Calculated properties

crystal & symmetry & case & method & lattice constant a [Å] & lattice constant c [Å] & mean distance from the doped site to its 4 nearest neighbours [Å] & change in volume per atom [%] \\
\hline
R8 germanium & R-3 & carbon on a lattice site (C_Ge) (site 1 of 2), on 1 of 32 sublattice sites & GGA-PBEsol & 9.697 & 5.859 & 2.076 & -3.358 \\